{"compound": "Ag4TeSe3S4", "space_group": "P1", "system": "element: S", "method": "DFT-r2SCAN", "mean S 2p3/2 core-level shift due to screening [eV]": 0.25}